First-principles data

| formula | symmetry | method | result |
|---|---|---|---|
| Mn9Co8B2 | Cmmm | PBE | magnetic moment per atom 1.8 μ_B/atom |
| SrBiF$_6$ | Cmme | PBEsol | magnetic moment per atom 0.0 μ_B/atom |
| KPSe2S | Immm | HSE06 | calculated VBM–CBM gap 1.9 eV |
| CdBr2 | P-3m1 | an optimally tuned hybrid (PBE-based, with a spin-orbit correction) | calculated difference between the minimum direct gap and the fundamental gap with the optimally tuned hybrid functional 0.07 eV |